First-principles data

Rb3AsBr6 [P2_1/c]; r2SCAN+rVV10; nearest-neighbour bond length d(As–Br) 2.65 angstrom; nearest-neighbour bond length d(Rb–Br) 3.27 angstrom
RhLiNaO3 [C2/m]; DFT (r2SCAN); nearest-neighbour bond length d(Rh–O) 2.00 angstrom; nearest-neighbour bond length d(Li–O) 2.06 angstrom; nearest-neighbour bond length d(Na–O) 2.29 angstrom
C12H14N2O3S [P-1]; r2SCAN+rVV10; nearest-neighbour bond length d(H–N) 1.02 angstrom; nearest-neighbour bond length d(C–H) 1.08 angstrom; nearest-neighbour bond length d(C–O) 1.21 angstrom; nearest-neighbour bond length d(C–N) 1.33 angstrom; shortest C–C bond length 1.39 angstrom; nearest-neighbour bond length d(C–S) 1.68 angstrom
ThSrBa2Se7 [Imm2]; r2SCAN+rVV10; shortest Se–Se bond length 2.37 angstrom; nearest-neighbour bond length d(Th–Se) 2.94 angstrom; nearest-neighbour bond length d(Sr–Se) 3.20 angstrom; nearest-neighbour bond length d(Ba–Se) 3.23 angstrom
KGeSe3 [P-1]; r2SCAN+rVV10; nearest-neighbour bond length d(Ge–Se) 2.28 angstrom; nearest-neighbour bond length d(K–Se) 3.31 angstrom
Cd5PoS4 [I-4m2]; r2SCAN+rVV10; nearest-neighbour bond length d(Cd–S) 2.55 angstrom; nearest-neighbour bond length d(Cd–Po) 2.85 angstrom
Mg14MnZn [Amm2]; DFT (r2SCAN); nearest-neighbour bond length d(Mg–Mn) 2.98 angstrom; nearest-neighbour bond length d(Mg–Zn) 2.98 angstrom; shortest Mg–Mg bond length 3.03 angstrom
MgV3S6O24 [P1]; r2SCAN+U; nearest-neighbour bond length d(S–O) 1.44 angstrom; nearest-neighbour bond length d(V–O) 1.89 angstrom; nearest-neighbour bond length d(Mg–O) 2.04 angstrom